NiAgZn4, (100) film, about 13 Å thick ({001} on the underlying tetragonal axes), with Li for the outermost Zn by r2SCAN → density of states within about 0.2 eV of the Fermi level 0.329 states/eV per atom
Nb4Ru5Ir in P-1 by HSE06 → density of states within about 0.2 eV of the Fermi level 0.454 states/eV per atom
orthorhombic SrZnGa in Imm2 by optB88-vdW → density of states within about 0.2 eV of the Fermi level 0.450 states/eV per atom
orthorhombic PbCdSnTe3 in Imm2 by HSEsol+SOC → density of states within about 0.2 eV of the Fermi level 0.069 states/eV per atom
tetragonal Ca2MgRh2 in P4/mbm, (1 0 0) slab, thickness t = 6.9 Å by LDA → density of states within about 0.2 eV of the Fermi level 0.528 states/eV per atom
tetragonal Hf4SnGe in P4/mcc, (1 0 1) slab, thickness t = 8.4 Å by HSE06 → density of states within about 0.2 eV of the Fermi level 0.464 states/eV per atom
Hf2PtGe2 in C2/m, (010) surface, 8.1 Å film by r2SCAN → density of states within about 0.2 eV of the Fermi level 0.638 states/eV per atom
hexagonal Pd6AlSn2 in P-62m, (10-10) slab, thickness t = 12.1 Å by SG4 → density of states within about 0.2 eV of the Fermi level 0.361 states/eV per atom